Computed values

Q: What does HSEsol give for a sheet of SnPtS2TeSe?
A: The EA is 4.64 eV.

Task: estimate the PBEsol result for the (010) surface of TiSiO4 in Cmmm (9.5 Å film).
Answer: EA 6.82 eV

Q: What does SCAN give for a (110)-oriented surface of GaAs (gallium arsenide) (8.1 Å film)?
A: The EA is 3.91 eV.
In experiments on it, the electron affinity is 4.07 eV (single crystal, (110) face, photoelectric threshold minus gap).

Q: What does PBEsol give for the (100) surface of monoclinic GaAlO3 in C2/m (11.8 Å film)?
A: The EA is 3.93 eV.

Task: estimate the PBE result for a (11-20)-oriented rhombohedral InBP2 surface in R3m (3.6 Å film).
Answer: EA 4.28 eV

Q: What does WC give for a (110)-oriented surface of cubic BN (boron nitride) in F-43m (5.1 Å film)?
A: The EA is 4.11 eV.
Experiment gives BN (cubic, F-43m) an electron affinity of -0.3 eV.

Task: estimate the revPBE+D3(BJ) result for a (111)-oriented vacancy-ordered double perovskite rubidium hexabromostannate surface in Fm-3m (19.1 Å film).
Answer: EA 4.83 eV

Task: estimate the PBEsol result for a (100)-oriented tetragonal Al5P2As3 surface in I-4m2 (4.0 Å film).
Answer: EA 3.80 eV

Q: What does PBE give for a (100)-oriented tetragonal Al3PAs2 surface in I-4m2 (6.0 Å film)?
A: The EA is 5.07 eV.

Q: What does PBE give for a (110)-oriented film of InP (indium phosphide) (about 8 Å thick)?
A: The EA is 4.03 eV.

Q: What does revPBE give for a sheet of Hf3SeS5?
A: The EA is 4.92 eV.

Task: estimate the PBEsol result for the (010) surface of BaSnO2 in P21/c (10.9 Å film).
Answer: EA 1.53 eV

Q: What does PBEsol give for a (110)-oriented tetragonal CaSrPCl surface in P4/mmm (6.1 Å film)?
A: The EA is 2.58 eV.

Task: estimate the PBEsol result for a (001)-oriented monoclinic GeSiO4 surface in P21 (21.1 Å film).
Answer: EA 5.25 eV

Task: estimate the LAK result for a (100)-oriented orthorhombic Ag2GeS3 surface in Cmc21 (5.8 Å film).
Answer: EA 3.83 eV

Q: What does PBEsol give for a sheet of Bi2Te3?
A: The EA is 4.44 eV.